Compound  Space group  System  Theory  Electron affinity [eV]
rhombohedral Ga₄AlN₂As₃  R3m, no. 160  (112̄0) facet, 7.3 Å film  PBEsol  3.99